Computed values

According to DFT (r2SCAN), TiTa2Pt in P42/mmc has an interband ε2 (0.5 eV) of 77, an interband ε2 (0.75 eV) of 59, an interband ε2 (1 eV) of 44, an interband ε2 (1.25 eV) of 43, an interband ε2 (1.5 eV) of 51 and an interband ε2 (2 eV) of 36.
According to DFT (r2SCAN), Nb4RhPt3 in P4/mmm has an interband ε2 (3 eV) of 17 and an interband ε2 (5 eV) of 13.
According to DFT (r2SCAN), Sr3Pt2Al9 in Immm has an interband ε2 (0.5 eV) of 66, an interband ε2 (0.75 eV) of 37, an interband ε2 (1 eV) of 27, an interband ε2 (1.25 eV) of 24, an interband ε2 (1.5 eV) of 24 and an interband ε2 (2 eV) of 17.
At the DFT (r2SCAN) level, Sc4Ag3Al in P4/mmm shows an interband ε2 (0.5 eV) of 81, an interband ε2 (0.75 eV) of 26, an interband ε2 (1 eV) of 18, an interband ε2 (1.25 eV) of 16, an interband ε2 (1.5 eV) of 18 and an interband ε2 (2 eV) of 12.
At the DFT (r2SCAN) level, HfMn2Si2 in I4/mmm shows an interband ε2 (0.5 eV) of 47, an interband ε2 (0.75 eV) of 34, an interband ε2 (1 eV) of 26, an interband ε2 (1.25 eV) of 22, an interband ε2 (1.5 eV) of 20 and an interband ε2 (2 eV) of 20.
At the DFT (r2SCAN) level, La4InGa3 in R-3m shows an interband ε2 (3 eV) of 10 and an interband ε2 (5 eV) of 6.8.
According to DFT (r2SCAN), Mg3NiPd2Ga3 in P-62m has an interband ε2 (0.5 eV) of 96, an interband ε2 (0.75 eV) of 61, an interband ε2 (1 eV) of 37, an interband ε2 (1.25 eV) of 34, an interband ε2 (1.5 eV) of 29 and an interband ε2 (2 eV) of 14.
According to DFT (r2SCAN), RuInSn in P4/nmm has an interband ε2 (3 eV) of 16 and an interband ε2 (5 eV) of 14.
At the DFT (r2SCAN) level, SmFe4Al8 in I4/mmm shows an interband ε2 (0.5 eV) of 58, an interband ε2 (0.75 eV) of 36, an interband ε2 (1 eV) of 31, an interband ε2 (1.25 eV) of 26, an interband ε2 (1.5 eV) of 23 and an interband ε2 (2 eV) of 18.
According to DFT (r2SCAN), Sr2PdAuIn4 in Amm2 has an interband ε2 (3 eV) of 13 and an interband ε2 (5 eV) of 4.0.
According to DFT (r2SCAN), YHfCu6 in Pmm2 has an interband ε2 (3 eV) of 11 and an interband ε2 (5 eV) of 8.6.
According to DFT (r2SCAN), LaPd5Sn in P4/mmm has an interband ε2 (3 eV) of 9.8 and an interband ε2 (5 eV) of 7.7.
According to DFT (r2SCAN), ScMg3Rh4 in R-3m has an interband ε2 (0.5 eV) of 36, an interband ε2 (0.75 eV) of 40, an interband ε2 (1 eV) of 21, an interband ε2 (1.25 eV) of 13, an interband ε2 (1.5 eV) of 11 and an interband ε2 (2 eV) of 13.
At the DFT (r2SCAN) level, BiAlTaO6 in P312 shows an interband ε2 (0.5 eV) of 0.00, an interband ε2 (0.75 eV) of 0.00, an interband ε2 (1 eV) of 0.25, an interband ε2 (1.25 eV) of 1.6, an interband ε2 (1.5 eV) of 1.6 and an interband ε2 (2 eV) of 4.2.
According to DFT (r2SCAN), Nb5Se2S2 in C2/m has an interband ε2 (0.5 eV) of 70, an interband ε2 (0.75 eV) of 48, an interband ε2 (1 eV) of 36, an interband ε2 (1.25 eV) of 23, an interband ε2 (1.5 eV) of 20 and an interband ε2 (2 eV) of 20.
At the DFT (r2SCAN) level, NbIr in P4/mmm shows an interband ε2 (0.5 eV) of 34, an interband ε2 (0.75 eV) of 23, an interband ε2 (1 eV) of 14, an interband ε2 (1.25 eV) of 6.8, an interband ε2 (1.5 eV) of 6.4 and an interband ε2 (2 eV) of 25.